{"compound": "hexagonal Ti", "space_group": "P6/mmm", "system": "-0.8% biaxial strain in the (11-20) plane", "method": "MACE-MPA-0 (machine-learned potential)", "remark": "without LO-TO splitting", "highest Γ-point phonon frequency [cm-1]": 184}
{"compound": "rhombohedral Lu2Y", "space_group": "R-3m", "method": "RPBE", "near-Fermi-level density of states (DOS, window half-width ≈ 0.2 eV) [states/eV per atom]": 1.480, "⟨vF⟩ [10⁵ m/s]": 2.655}